LDA gives a freestanding sheet of rhombohedral GeSb2Te4 (space group R3m) (1 layer) (remark: doubtful: it includes the strain energy of another functional's geometry) a formation energy per atom of -0.01 eV per atom.

r2SCAN predicts that a substitutional Si impurity at the Ge site in tetragonal IrPdGe (space group P4/nmm) (1 in 8) has a lattice parameter a of 3.893 Å, a cell length c of 6.219 Å, a mean dopant–neighbour distance over the 5 closest atoms of 2.386 Å and an atomic volume change ΔΩ/Ω_0 of -0.493 %.

PBE predicts that orthorhombic CaH2(010) (8.9 Å film) has a computed band gap of 3.22 eV.

HSE06@PBE predicts that rhombohedral LuInO3(0001) (space group R-3) (9.8 Å film) has an E_vac − E_VBM of 5.12 eV.

GFN1-xTB (tight binding) gives tetragonal AlInP2 (space group P-4m2) a bulk modulus B_0 of 70 GPa.

r2SCAN+rVV10 predicts that the (101) surface of LaRu2P2 (space group I4/mmm) (11.3 Å film) has a workfunction of 4.74 eV.

PBEsol predicts that a neutral Al antisite on the Cu site (site 2 of 2) in tetragonal Cu2InAlSe4 (space group I-4) (32-atom cell, from the pure elements) has a formation enthalpy of 1.28 eV.

PBEsol gives a neutral O monovacancy (next to 1 Hf, 1 Sn and 1 Ti) in orthorhombic Hf2TiSnO8 (space group Immm) (24-atom cell, from the pure elements) a formation enthalpy of 3.93 eV.

PBEsol gives a substitutional F impurity at the O site in tetragonal BaO2 (space group I4/mmm) (25% F) a lattice parameter a of 3.738 Å, a mean nearest-neighbor distance d_NN of the dopant site of 2.135 Å and an atomic volume change ΔΩ/Ω_0 of 3.815 %.

PBEsol predicts that MgCdZn6O8 (space group Cm) has a hole conductivity effective mass (directional harmonic mean) of 0.456 m_e and an excess enthalpy over a mechanical mixture of Pm MgZn3O4 and Pm CdZn3O4 of 2.618 meV per atom.

LDA predicts that cubic MnS(001) (space group Fm-3m) (14.9 Å film) (remark: not the ground state) has a specific surface energy of 0.70 J m-2.

PBEsol gives triclinic Al5InP3As3 (space group P1) (remark: doubtful: it includes the strain energy of another functional's geometry) a formation energy per atom of -0.45 eV per atom.

PBEsol gives a neutral Sc monovacancy in rhombohedral ScAlN2 (space group R-3m) (28-atom cell) (remark: doubtful: the moment doesn't fit the electron count, so bands are partly filled on this k-mesh) a computed width of the largest electronic gap close to E_F of 1.106 eV and a computed energy gap between occupied and unoccupied states of 0.000 eV.

r2SCAN gives monoclinic ScInAlN3 (space group Cc) an atomic volume of 13.2 Å^3/atom.

PBE predicts that orthorhombic YbBiSb (space group Amm2) has a lattice parameter a of 4.552 Å, a b lattice parameter of 4.562 Å, a cell length c of 16.67 Å, a mass density of 9.669 g/cc, a mean nearest-neighbour (NN) spacing of 3.220 Å and a shortest interatomic distance d_min of 3.162 Å.

PBEsol gives orthorhombic V3B4 (space group Immm) a density of states N(E) averaged over approximately E_F ± 0.2 eV of 0.409 states/eV per atom.

PBE predicts that the (001) surface of rock-salt InN (space group Fm-3m) (14.1 Å film) has a workfunction of 4.27 eV.

PBE predicts that a neutral Ta antisite on the vanadium site in trigonal TaNbVN3 (space group P3m1) (24-atom cell, from the pure elements) (remark: doubtful: it includes the strain energy of another functional's geometry) has a formation enthalpy of 0.28 eV.

PBE gives a (100) film of SnGeSiN4 (about 14 Å thick (on the ordered crystal's own axes), with Hf for the outermost Sn) a workfunction of 4.23 eV.

r2SCAN predicts that rhombohedral Al2NP(11-20) (space group R3m) (5.2 Å film) (remark: doubtful: it includes the strain energy of another functional's geometry) has a specific surface energy of 0.88 J m-2.

PBEsol predicts that Zn substituting for Ga (site 1 of 2) in InGa2Al2As5 (space group Cm) (1 in 6) (remark: doubtful) has an energy of substitution of 0.57 eV.

PBE predicts that N substituting for B in LuNi2B2C (space group I4/mmm) (10% N) (remark: doubtful: the average over energy may be far from the value at the Fermi level itself, and can even change the other way) has a density of states N(E) averaged over approximately E_F ± 0.4 eV of 0.431 states/eV per atom.

PBEsol gives the (101) surface of CsMn2P2 (space group I4/mmm) (10.9 Å film) a magnetization M of 0.87 μB per atom.

PBEsol predicts that LiAlH4 (space group P-43m) has a computed width of the largest electronic gap close to E_F of 3.647 eV and a computed energy gap between occupied and unoccupied states of 3.647 eV.

r2SCAN predicts that orthorhombic Lu3TaO7 (space group C222_1) has a computed band gap of 3.75 eV.

r2SCAN gives monoclinic WP2(100) (space group C2/m) (3.7 Å film) a workfunction of 4.72 eV.

PBE gives trigonal Li3Sc2AlAs3I3(10-10) (space group P31m) (6.0 Å film) an electron affinity of 4.23 eV.

PBEsol gives a (010)-oriented film of YScInN3 (about 7 Å thick (on the ordered crystal's own axes)) an E_vac − E_VBM of 3.98 eV.

PBEsol gives a substitutional Zr impurity at the Hf site in orthorhombic PbSrHfTiO6 (space group Pmm2) (1 in 4) (remark: doubtful) an energy of substitution of 0.23 eV.

PBEsol predicts that a freestanding sheet of Sn2SSe (remark: doubtful) has an E_vac − E_VBM of 4.41 eV.

SCAN predicts that Hg substituting for Li in RbLiO (space group P63/mmc) (1 in 8) (remark: doubtful: it includes the strain energy of another functional's geometry) has an energy of substitution of 3.80 eV.

PET-OMAD-S (machine-learned potential) predicts that tetragonal TaSi2(001) (space group I4/mmm) (12.2 Å film) has a specific surface energy of 2.14 J m-2.